First-principles data

crystal	symmetry	case	theory	remark	result	measured
Ga3As2Sb	#146	neutral antimony self-interstitial, 24-atom simulation cell	PBEsol	-	calculated ε(lowest unoccupied) − ε(highest occupied) 0.000 eV	-
Sc4C2SbTe (11-20)	#187	slab thickness = 3.4 Å	PET-MAD-S 1.6 (machine-learned potential)	-	E_surf 0.91 J/m^2	-
LaYPS (11-20)	#160	slab thickness = 10.1 Å	r²SCAN+D3(BJ)+SOC	-	work function 2.59 eV	-
MnNiSn	#216	-	LDA	-	D(E) averaged from about 0.2 eV below to about 0.2 eV above E_F 0.677 states/eV per atom; Fermi velocity averaged over the Fermi surface 4.613 10⁵ m/s; spin polarization around the Fermi energy -11.77 %; maximum local spin moment 3.751 μB	-
Ta2NbV3N6	#174	neutral niobium antisite on the tantalum site (site 1 of 2), 36-atom simulation cell	r²SCAN+SOC	-	D(E) averaged from about 0.4 eV below to about 0.4 eV above E_F 0.246 states/eV per atom	-
ZrP2O6F2	#147	neutral vacant fluorine site, 33-atom simulation cell	r²SCAN+D3(BJ)	doubtful	total spin moment per cell 1 μB	-
MgIn9Ga2	P4/mmm	-	r2SCAN	-	D(E) averaged from about 0.4 eV below to about 0.4 eV above E_F 0.420 states/eV per atom	-
YPd2Zn4 (100)	#136	slab thickness = 3.7 Å	HSE06	doubtful	D(E) averaged from about 0.2 eV below to about 0.2 eV above E_F 0.492 states/eV per atom	-
Pd3Bi2S2	#199	tungsten at the bismuth position, 1/8 substitution	HSE06	-	substitution energy E_sub 4.11 eV	-
RbCaCl3	#161	neutral rubidium self-interstitial, 30-atom cell, chemical potentials of the pure elements	r2SCAN	-	energy of formation 2.00 eV	-
WTiMo2Te8	P1	neutral Ti-on-Mo antisite (site 1 of 2), 24-atom cell	MS0	-	D(E) averaged from about 0.4 eV below to about 0.4 eV above E_F 0.605 states/eV per atom	-
NbGe2	P6422	(0001) surface, 6.8 Å film	PBEsol	-	D(E) averaged from about 0.2 eV below to about 0.2 eV above E_F 1.040 states/eV per atom	-
V5Ga3 (100)	#119	slab thickness = 7.3 Å	r2SCAN	-	D(E) averaged from about 0.2 eV below to about 0.2 eV above E_F 0.806 states/eV per atom	-
MgO	#186	-	revTPSS	doubtful: it includes the strain energy of another functional's geometry	formation energy from the elements -2.64 eV atom⁻¹	MgO (NaCl type, Fm-3m): formation enthalpy = -601.7 kJ/mol (298 K)
GaAlS3	Cmc21	sheet, 1 layer	HSEsol	-	calculated VBM–CBM gap 3.89 eV	-
MgYPt4Al2	R-3m	(11-20) surface, 8.6 Å film	HSE06	-	calculated VBM–CBM gap 0.00 eV	-
TaWO4	#8	neutral tungsten antisite on the tantalum site, 36-atom simulation cell	rev-vdW-DF2	-	D(E) averaged from about 0.4 eV below to about 0.4 eV above E_F 0.263 states/eV per atom	-
Ag5Cu (010)	#38	slab thickness = 7.0 Å	r2SCAN	-	E_surf 1.08 J/m^2	-
Nb10Ge7 (10-10)	#162	slab thickness = 13.4 Å	HSE06	doubtful: it includes the strain energy of another functional's geometry	E_surf 2.10 J/m^2	-
HgS	#136	neutral sulfur antisite on the mercury site, Hg-rich limit, 32-atom supercell	HSE06	doubtful: it includes the strain energy of another functional's geometry	energy of formation 2.94 eV	-
Hf4GaGeC2	P-6m2	(11-20) surface, 6.5 Å film	r2SCAN	-	average distance from each atom to its closest neighbor 2.255 Å; slab thickness between the outermost nuclei 4.954 Å; closest atom–atom distance 2.118 Å	-
TaNb6In	Pm-3	neutral Nb-on-Ta antisite, 32-atom cell, from the pure elements	PBEsol	-	energy of formation 0.15 eV	-
Nb5V3Pd	#44	-	BEEF-vdW	-	calculated VBM–CBM gap 0.00 eV	-
Pt3Ga (101)	#140	slab thickness = 11.2 Å	LDA	-	work function 5.48 eV	-